Calculations on the etch step (*O)2SiF2 + Cl2(g) → (*O)SiClF2 + *OCl (Cl2 breaking the Si-O back bond; once the site has reacted with 1 HF) on a-SiO₂ (1.4 free OH nm⁻²) (at the Si atom initially bonded to two F (1.58, 1.58 Å) and two O (1.59, 1.61 Å), 1.61 Å bond cleaved, 1.45 nm² surface cell) with r²SCAN+rVV10 (remark: one patch of a glass that a learned potential made; one site of one small amorphous model; the surface is metastable, as it has a lower form) yield a zero-point correction to the adsorption energy before reaction of 0.02 eV.
With HSE, we obtain for Mg_Si-V_Si in 4H-SiC (both on k sites of Si, spin moment 0 μB in charge state 0 and 1 μB in charge state -1, metastable in charge state 0) (remark: the same atoms are lower as another defect; may be a broken-symmetry spin state; such values missed their lab check) an emission width at 0 K (electron capture at charge 0) of 0.40 eV.
Calculations on the reaction Ru(EtCp)2* + H* → Ru(EtCp)* + EtCpH* on Ru(10-15) precovered with 11.8 H per nm² (1.69 nm² cell, EtCpH: 1-ethylcyclopentadiene) with rev-vdW-DF2 (remark: this method missed its lab check on clean surfaces' barriers; an adsorbate's ring lies on the surface, and has nearly left its metal; an adsorbed state may be short-lived; the barrier may be too low, as DFT didn't follow the whole path; DFT didn't follow the whole path) yield an activation barrier from the separately adsorbed reactants of 1.08 eV.
With HSE06 on r²SCAN geometries, we obtain for an O atom (bonded to 1 In and 3 Zn; 3.17 Å from the defect) at interstitial H (charge +1; as a hydroxyl; nearest metals Ga at 2.4 Å, Zn at 2.6 Å, Zn at 2.6 Å, Ga at 2.8 Å and Zn at 3.1 Å) in amorphous In-Ga-Zn-O (In:Ga:Zn = 1:3:6) (remark: such values missed their lab check; a learned potential made the glass; the sign means little, as η is near 1) a quadrupole coupling C_Q of ¹⁷O of -1.71 MHz.
With rev-vdW-DF2, we obtain for subsurface interstitial O under the Mo/Si-terminated tetragonal MoSi2(110) surface (the most weakly bound atom of an adsorbed layer of 9.3 O atoms/nm² (5 per cell), with the others left on the surface, most stable site 2.15 to 4.3 Å deep) a height of O above the clean surface's top atoms of -2.38 Å, a distance from O to the nearest Si of 1.68 Å, a distance from O to the nearest other O of the layer of 3.97 Å and a Bader charge of O of -1.56 e.
Calculations on W_In-Fᵢ in monoclinic indium gallium zinc oxide (InGaZnO₄) (#10) (Ga and Zn ordered in rows, charge +1, spin 1/2, on the In site with 6 O at a mean 2.19 Å, about Cs symmetry, nucleus: O with 1 Zn at 2.05 Å, 1 W at 2.08 Å and 2 In at 2.13 to 2.19 Å, 2.08 Å from the atom with the most spin, mean of 2 alike) with HSE (remark: sensitive to the k-mesh) yield an isotropic ¹⁷O hyperfine coupling a of -1.34 MHz, an axial ¹⁷O hyperfine coupling b (A∥ = a + 2b) of -3.99 MHz, a quadrupole coupling eQVzz/h of ¹⁷O of -0.82 MHz, a field-gradient asymmetry η of 0.67, a net spin on the atom (in its Voronoi cell) of 0.039 electrons and a net p spin on the atom (in its PAW sphere) of 0.006 electrons.
With LAK on r²SCAN geometries, we obtain for an O atom (neighbours Ga at 1.80 Å (which has 4 O), In at 2.04 Å (5 O), In at 2.13 Å (4 O); 2.54 Å from the defect) at interstitial H (charge -1; as H on metal; nearest metals Zn at 1.8 Å, In at 1.9 Å, Ga at 2.6 Å, Ga at 3.0 Å and In at 3.0 Å) in amorphous In-Ga-Zn-O (In:Ga:Zn = 3:2:1) (remark: such values missed their lab check; a learned potential made the glass; usually not the lowest form at this charge) a quadrupole coupling C_Q of ¹⁷O of 4.32 MHz and a field-gradient asymmetry η of 0.41.
Calculations on an In atom (bonded to 5 O; 2.57 Å from the defect) at interstitial H (charge +1; as a hydroxyl; nearest metals In at 2.6 Å, In at 2.6 Å, In at 2.6 Å, In at 2.7 Å and In at 2.8 Å) in a-In₂O₃ with HSE06 on r²SCAN geometries (remark: such values missed their lab check, which had only other elements; a learned potential made the glass) yield a quadrupole coupling C_Q of ¹¹⁵In of -141 MHz.
Calculations on N on O's site in amorphous In-Ga-Zn oxide (In:Ga:Zn = 1:2:1) (at an O site originally bonded to Ga at 1.82 Å, Ga at 1.87 Å, In at 2.08 Å, Fermi level at the conduction band minimum, against ½N2 and ½O2) with DD-PBE0 (remark: a learned potential made the glass; not checked against measurements, and a related check on crystals missed; one site in one model; includes a lasting rearrangement of the glass) yield a formation energy (charge +1) of 6.40 eV.
With r²SCAN, we obtain for Sc on Si's site in ZrSi2 (Cmcm) (the lowest of the inequivalent sites, rich limits set by the pure elements or spontaneous vacancies, ignoring other compounds) (remark: not checked against measurements) a solution energy (Zr-rich, Sc from bulk Sc) of -0.09 eV and a solution energy (Si-rich, Sc from bulk Sc) of 0.70 eV.
With r²SCAN, we obtain for interstitial Ti in amorphous HfO₂ (charge state q = +1, lowest-energy site per supercell, averaged over supercells) (remark: a learned potential made the glass; an electronic state is unsure; charge or spin leaves the guest in some cells) a Bader charge of Ti of 1.54 e and a net spin moment of 1.5 μB.
With r²SCAN with a full core hole, we obtain for an O atom (of a hydroxyl; neighbours Zn at 1.92 Å (which has 4 O), Zn at 2.11 Å (4 O), Zn at 2.21 Å (4 O); H at 0.976 Å; 0.98 Å from the defect) at interstitial H (charge +1; as a hydroxyl; nearest metals Zn at 2.4 Å, Zn at 2.4 Å, Zn at 2.4 Å, Zn at 2.7 Å and Ga at 2.7 Å) in amorphous Ga-Zn-O with Ga:Zn = 1:1 (1 eV smearing, energy calibration from the experimental ZnO peak position) (remark: such values missed their lab check; a learned potential made the glass) an onset of the O K-edge absorption (where the cross-section reaches 0.25 Mb) of 533.64 eV, a centroid of the O K-edge absorption (over 528 to 548 eV) of 539.20 eV, a peak energy of the O K-edge absorption (1st of 2 peaks) of 535.9 eV and a peak energy of the O K-edge absorption (2nd of 2 peaks) of 538.6 eV.
Calculations on an O atom (bonded to 1 In and 3 Zn; 3.32 Å from the defect) at an O vacancy holding two H (charge 0; as two H on metals; the missing O was bonded to 2 In and 2 Zn; nearest metals Zn at 2.1 Å, Zn at 2.1 Å, In at 2.2 Å, In at 2.8 Å and Zn at 3.2 Å) in amorphous In-Zn-O with In:Zn = 1:5 with LAK on r²SCAN geometries (remark: such values missed their lab check; a learned potential made the glass) yield a quadrupole coupling C_Q of ¹⁷O of 1.50 MHz.
Calculations on a Zn atom (bonded to 4 O; 3.87 Å from the defect) at an O vacancy (charge 0; the missing O was bonded to 4 In; nearest metals In at 1.4 Å, In at 2.0 Å, In at 2.4 Å, In at 2.5 Å and Zn at 3.3 Å) in amorphous In-Zn oxide (In:Zn = 1:1) with LAK on r²SCAN geometries (remark: such values missed their lab check; a learned potential made the glass) yield a quadrupole coupling C_Q of ⁶⁷Zn of 20.6 MHz.
Calculations on a 2-atom Re cluster on hydroxylated monoclinic HfO₂(-111), with 2.3 terminal OH and 2.3 bridging OH per nm² (best structure found, including reacted configurations) with GGA-PBEsol (remark: the same calculation in r2SCAN+rVV10 missed its lab check; may include a change of the surface itself; it reacts with the surface, and a lower structure may well be missing) yield a binding energy per atom against isolated adatoms (positive if bound) of 1.79 eV.
With r²SCAN+rVV10, we obtain for a parallel bilayer of GaSe-type AlS on PtS2 in AbC BccB stacking (sites lettered from the bottom, anions in capitals, strained to a common lattice) (remark: not checked against measurements) an energy relative to AbC AbbA stacking of -0.35 meV per unit cell, an interlayer spacing between the facing atomic planes of 3.175 Å, an electrostatic potential step (vacuum above minus below) of 119.7 mV, an interlayer shear mode of rigid layers of 17.9 cm-1, an interlayer breathing mode of rigid layers of 35.0 cm-1 and an electron transfer from the lower layer to the upper of -3.40 ×10¹² cm⁻².
With binary-encounter-Bethe (BEB) theory on G0W0 levels//ωB97X-D3(BJ), we obtain for gaseous SiMe(NMe2)3 (name: tris(dimethylamino)(methyl)silane) (remark: this method missed its lab check) a peak total electron-impact ionization cross section of 32.7 Å².
With r²SCAN+rVV10, we obtain for the removal of one surface atom as Si(g) on Si₀.₅Ge₀.₅(100)-p(2×2) buckled dimers + 9.8 O/nm² (adsorbed on the bare surface) (lateral cell area of 1.23 nm²) (remark: not checked against measurements; a rebuilt layer, which a real surface needn't reach; an upper bound; one random arrangement of the alloy) a removal energy (at the easiest site found, with any ligands taken from the surface) of 5.72 eV.
Calculations on free-standing wz-ZnO(0001) (bulk space group P6_3mc, thickness of 6 cation layers) (2×2 periodicity, ion pairs adsorbed at 3 per 36 Å², NH₂⁻ on the positive side and H⁺ on the negative side) with r²SCAN+rVV10 (remark: not checked against measurements; the relaxation didn't fully converge; unsure, as the film's gap is nearly or fully closed in r2SCAN+rVV10; includes the effect of the field from its faces' net charge; the bare film is only metastable) yield an energy change from the bare film (per pair of charges put on the faces, taking up NH3, negative if favorable) of -1.278 eV.
With B2GP-PLYP-D3(BJ)//ωB97X-D3(BJ), we obtain for the gas-phase dissociation Mo(CO)5(SMe2) → Mo(CO)5 + Me2S (remark: not checked against measurements) a bond dissociation energy at 0 K of 1.59 eV.
With r²SCAN-D4//ωB97X-D3(BJ), we obtain for the encounter complex for gas-phase conversion of SiF₃CH₃ and Al(CH₃)₃ into SiF₂(CH₃)₂ and Al(CH₃)₂F by ligand exchange (S = 0) (remark: not checked against measurements) an enthalpy at 298 K relative to the separated reactants of -28.9 kJ/mol.
With HSE, we obtain for Mg_Ga-Mg_Ga in wurtzite GaN (#186) (ground-state configuration in each charge state) (remark: not checked against measurements) a relaxation volume (charge -1, Fermi level at the valence band top) of 6.8 Å³, a relaxation volume (charge -1, Fermi level at the conduction band bottom) of 0.7 Å³, a slope of the formation energy with tensile biaxial strain in the (001) plane (charge -1, Fermi level at the valence band top) of -159 meV/%, a slope of the formation energy with tensile strain under uniaxial stress along [100] (charge -1, Fermi level at the valence band top, minimum over orientations) of -58 meV/% and a slope of the formation energy with tensile strain under uniaxial stress along [100] (charge -1, Fermi level at the valence band top, maximum over orientations) of -52 meV/%.
Calculations on GaMe3 adsorbed on fluorinated MgO(111), with 13.1 bridging F per nm² (molecularly adsorbed at 1.09 per nm²) with rev-vdW-DF2//r²SCAN+rVV10 (remark: not checked against measurements) yield an adsorption energy (negative if bound) of -0.33 eV.
Calculations on Cu on Pb's site in rock-salt PbSe (Fm-3m) (in the growth that favours it most, with chemical potentials relative to the elements of -0.16 eV for Cu and -1.11 eV for Pb) with r²SCAN+rVV10 with HSE06 band edges + a hydrogenic model with r²SCAN's band mass (remark: not checked against measurements) yield a formation energy with Fermi level at valence band top (charge 0) of 0.86 eV.